Task: estimate the transition-state theory on optB88-vdW//r²SCAN+rVV10 result for the reaction SiC3H9* + Cl* → SiC2H6Cl* + CH3* at a full inhibitor layer of chlorotrimethylsilane (bound by SiMe3Cl → SiC3H9* + Cl*; 2.2 per nm²) on bare TiN(100) surface (1.78 nm² periodic slab model) (remark: r2SCAN+rVV10 missed its lab check on layers' densities and losses; faster ways of decomposing weren't searched; the product can fall back, so it assumes a further step that takes 1 s; the products may lie far above their lowest places; with estimated vibrations).
Answer: log10 of the net rate per site in s⁻¹, ignoring competing reactions (150 °C) -5.2, log10 of the net rate per site in s⁻¹, ignoring competing reactions (250 °C) -4.2, log10 of the net rate per site in s⁻¹, ignoring competing reactions (350 °C) -3.5 and log10 of the net rate per site in s⁻¹, ignoring competing reactions (450 °C) -3.0

Q: What does transition-state theory on optB88-vdW//r²SCAN+rVV10 give for the reaction C2H5S* → C2H5* + S* at a full inhibitor layer of ethanethiol (bound by EtSH → C2H5S* + ½ H2; 6.1 per nm²) on clean W(110) surface (1.48 nm² periodic slab model) (remark: r2SCAN+rVV10 missed its lab check on layers' densities and losses; other bonds change too; the loss may only thin the layer; the product can fall back, so it assumes a further step that takes 1 s; the products may lie far above their lowest places; with estimated vibrations)?
A: The log10 of the net rate per site in s⁻¹, ignoring competing reactions (150 °C) is 3.0 and the log10 of the net rate per site in s⁻¹, ignoring competing reactions (250 °C) is 2.4.

Task: estimate the transition-state theory on optB88-vdW//r²SCAN+rVV10 result for the reaction N-H* + Mo(PhEt)2 → N-Mo(PhEt)(PhEt·H)* (Mo(PhEt)2 = bis(ethylbenzene)molybdenum) on a-Si3N4 (F: 4.3 nm⁻², NH: 4.3 nm⁻²) (supercell area 1.16 nm², p_gas = 10 Pa) (remark: r2SCAN+rVV10 missed its lab check on sticking probabilities; a lower path may exist; a structure isn't fully relaxed; crowded by its periodic images; its edge-sharing tetrahedra may be unusually reactive; one patch of a glass that a learned potential made; the product can fall back, so it assumes a further step that takes 1 s; the slab has a lower form; with estimated vibrations).
Answer: log10 of the net rate per site in s⁻¹, ignoring competing reactions (150 °C) -15.6, log10 of the net rate per site in s⁻¹, ignoring competing reactions (250 °C) -15.6, log10 of the net rate per site in s⁻¹, ignoring competing reactions (350 °C) -15.7 and log10 of the net rate per site in s⁻¹, ignoring competing reactions (450 °C) -15.7

Q: What does transition-state theory on ωB97M-V//r²SCAN+rVV10 give for the reaction [C2H4S2]H* + HfCl4 → [C2H4S2]HfCl3* + HCl at a full inhibitor layer of 1,2-ethanedithiol (bound by ethanedithiol + OH* → C2H5S2* + H2O; 3.3 per nm²), less one molecule per cell, on amorphous HfO2 with 6.7 OH per nm² (1.19 nm² cell, gas at 10 Pa) (remark: not checked against measurements; one patch of a glass that a learned potential made; with estimated vibrations)?
A: The log10 of the net rate per site in s⁻¹, ignoring competing reactions (150 °C) is -3.2, the log10 of the net rate per site in s⁻¹, ignoring competing reactions (250 °C) is 0.0 and the log10 of the net rate per site in s⁻¹, ignoring competing reactions (350 °C) is 1.2.

Q: What does transition-state theory on ωB97M-V//r²SCAN+rVV10 give for the reaction O-[C3H9Si]* + HfCl4 → O-HfCl3* + [C3H9Si]Cl at a full inhibitor layer of (dimethylamino)trimethylsilane (bound by SiMe3(NMe2) + H* → SiC3H9* + C2H7N; 2.5 per nm²) on SiO2(101) (α-cristobalite, 4.9 single SiOH/nm²) (supercell area 1.63 nm², p_gas = 10 Pa) (remark: not checked against measurements; with estimated vibrations)?
A: The log10 of the net rate per site in s⁻¹, ignoring competing reactions (150 °C) is -11.3.

Task: estimate the transition-state theory on r²SCAN+rVV10 result for the reaction [C4H9S]* + Ru(EtCp)(dmpd) → dmpd* + [C4H9S]Ru(EtCp) (Ru(EtCp)(dmpd) = (2,4-dimethylpentadienyl)(ethylcyclopentadienyl)ruthenium) at a full inhibitor layer of butanethiol (bound by BuSH → C4H9S* + ½ H2; 6.1 per nm²) on clean Cu(111) surface (supercell area 1.48 nm², p_gas = 10 Pa) (remark: not checked against measurements; a surface atom is drawn up, over an unknown barrier; an inhibitor lifts off the surface, over an unknown barrier; from a constrained structure, not a true saddle; its electronic state is in doubt; the final products' energy is unknown; with estimated vibrations).
Answer: log10 of the net rate per site in s⁻¹, ignoring competing reactions (150 °C) -59.4, log10 of the net rate per site in s⁻¹, ignoring competing reactions (250 °C) -48.2 and log10 of the net rate per site in s⁻¹, ignoring competing reactions (350 °C) -40.6

Q: What does transition-state theory on rev-vdW-DF2//r²SCAN+rVV10 give for the reaction Ru(EtCp)(dmpd) → C14H19Ru* + H* (by C-H scission; Ru(EtCp)(dmpd) = (2,4-dimethylpentadienyl)(ethylcyclopentadienyl)ruthenium) at a full inhibitor layer of ethanol (bound by EtOH → C2H5O* + ½ H2; 5.7 per nm²) on clean Ru(0001) surface (supercell area 1.57 nm², p_gas = 10 Pa) (remark: not checked against measurements; an unconfirmed saddle; assumes that the H is carried off; the inhibitors move aside, over an unknown barrier; with estimated vibrations)?
A: The log10 of the net rate per site in s⁻¹, ignoring competing reactions (150 °C) is -15.5, the log10 of the net rate per site in s⁻¹, ignoring competing reactions (250 °C) is -12.8 and the log10 of the net rate per site in s⁻¹, ignoring competing reactions (350 °C) is -10.9.

Task: estimate the transition-state theory on r²SCAN+rVV10 result for the reaction MoO2Cl2 → MoOCl2* + O* at a full inhibitor layer of pyridine (bound by pyridine → C5H4N* + ½ H2; 4.6 per nm²) on clean Mo(110) surface (supercell area 1.54 nm², p_gas = 10 Pa) (remark: not checked against measurements; from a constrained structure, not a true saddle; other bonds change too; the adsorbed precursor is ionized, so this holds only at about one per cell; the inhibitors move aside, over an unknown barrier; the rate leaves out the wait in a deeper state, so may be far too fast; the top may be a constrained point on the way into the layer; the top may be too high; with estimated vibrations).
Answer: log10 of the net rate per site in s⁻¹, ignoring competing reactions (550 °C) 3.7

Q: What does transition-state theory on optB88-vdW//r²SCAN+rVV10 give for the reaction O-[C5H13O2Si]* + MoO2Cl2 → O-MoOCl2(O[C5H13O2Si])* at a full inhibitor layer of trimethoxy(propyl)silane (bound by Si(nPr)(OMe)3 + H* → SiC5H13O2* + CH4O; 2.0 per nm²), less one molecule per cell, on amorphous WO3 with 4.1 OH per nm² (a model of tungsten's native oxide) (1.46 nm² cell, gas at 10 Pa) (remark: not checked against measurements; from a constrained structure, not a true saddle; one patch of a glass that a learned potential made; the product can fall back, so it assumes a further step that takes 1 s; with estimated vibrations)?
A: The log10 of the net rate per site in s⁻¹, ignoring competing reactions (250 °C) is -12.3, the log10 of the net rate per site in s⁻¹, ignoring competing reactions (400 °C) is -12.7 and the log10 of the net rate per site in s⁻¹, ignoring competing reactions (550 °C) is -12.9.

Task: estimate the transition-state theory on r²SCAN+rVV10 result for the reaction Hf(NMe2)4 → Hf(NMe2)3* + NMe2* (Hf(NMe2)4 = tetrakis(dimethylamido)hafnium) at a full inhibitor layer of aniline (bound by aniline → C6H6N* + H*; 3.6 per nm²), less one molecule per cell, on CoSi2(111) (bare, Si-Co-Si termination) (supercell area 1.10 nm², p_gas = 10 Pa) (remark: not checked against measurements; from a constrained structure, not a true saddle; the product can fall back, so it assumes a further step that takes 1 s; with estimated vibrations).
Answer: log10 of the net rate per site in s⁻¹, ignoring competing reactions (150 °C) -36.3, log10 of the net rate per site in s⁻¹, ignoring competing reactions (250 °C) -33.4 and log10 of the net rate per site in s⁻¹, ignoring competing reactions (350 °C) -31.4

Task: estimate the transition-state theory on optB88-vdW//r²SCAN+rVV10 result for the reaction C2H5O* + H2O → EtOH + OH* at a full inhibitor layer of ethanol (bound by EtOH + OH* → C2H5O* + H2O; 5.7 per nm²) on wurtzite CoO(0001) with 5.7 bridging OH per nm² (a model of cobalt's native oxide) (1.40 nm² cell, gas at 10 Pa) (remark: r2SCAN+rVV10 missed its lab check on layers' densities and losses; includes a rearrangement of the surface; the loss may only thin the layer; the reference surface relaxed to a lower form; this method nearly closes the oxide's gap).
Answer: log10 of the net rate per site in s⁻¹, ignoring competing reactions (150 °C) 1.7, log10 of the net rate per site in s⁻¹, ignoring competing reactions (250 °C) 1.9, log10 of the net rate per site in s⁻¹, ignoring competing reactions (350 °C) 1.7 and log10 of the net rate per site in s⁻¹, ignoring competing reactions (450 °C) 1.6

Task: estimate the transition-state theory on rev-vdW-DF2//r²SCAN+rVV10 result for the reaction Si-H* + MoOCl4 → Si-Cl* + MoHOCl3 on Si(110), with one H on each top Si atom (1.25 nm² cell, gas at 10 Pa) (remark: this method missed its lab check on sticking probabilities; an electron probably moves on adsorption; the path was followed in a higher electronic state; with estimated vibrations).
Answer: log10 of the net rate per site in s⁻¹, ignoring competing reactions (150 °C) -9.4, log10 of the net rate per site in s⁻¹, ignoring competing reactions (250 °C) -7.7, log10 of the net rate per site in s⁻¹, ignoring competing reactions (350 °C) -6.5 and log10 of the net rate per site in s⁻¹, ignoring competing reactions (450 °C) -5.7

Task: estimate the transition-state theory on ωB97M-V//r²SCAN+rVV10 result for the reaction Ru(chd)(CO)2* + H2 → RuH(CO)2(chd·H)* (and then RuC8H10O2 leaves to the gas) on amorphous Al2O3 with 7.2 OH/nm² after Ru(chd)(CO)3 → Ru(chd)(CO)2* + CO (supercell area 1.11 nm², p_gas = 10 Pa) (remark: not checked against measurements; an upper limit; one patch of a glass that a learned potential made; the path runs on past a lower product; the saddle covers only part of the step; the saddle may be that of another motion; the slab has a lower form; with estimated vibrations).
Answer: log10 of the net rate per site in s⁻¹, ignoring competing reactions (150 °C) -9.5, log10 of the net rate per site in s⁻¹, ignoring competing reactions (250 °C) -6.1, log10 of the net rate per site in s⁻¹, ignoring competing reactions (350 °C) -3.9 and log10 of the net rate per site in s⁻¹, ignoring competing reactions (450 °C) -2.4

Task: estimate the transition-state theory on optB88-vdW//r²SCAN+rVV10 result for the reaction [C4H10O3P]* + Ru(tmm)(CO)3 → [C4H10O3P]Ru(tmm)(CO)2* + CO (Ru(tmm)(CO)3 = tricarbonyl(trimethylenemethane)ruthenium) at a full inhibitor layer of butylphosphonic acid (bound by BuPO3H2 → PC4H10O3* + ½ H2; 5.4 per nm²) on bare Co(0001) (1.47 nm² cell, gas at 10 Pa) (remark: not checked against measurements; a structure isn't fully relaxed; from a constrained structure, not a true saddle; the final products' energy is unknown; with estimated vibrations).
Answer: log10 of the net rate per site in s⁻¹, ignoring competing reactions (150 °C) -75.9, log10 of the net rate per site in s⁻¹, ignoring competing reactions (250 °C) -61.6 and log10 of the net rate per site in s⁻¹, ignoring competing reactions (350 °C) -51.9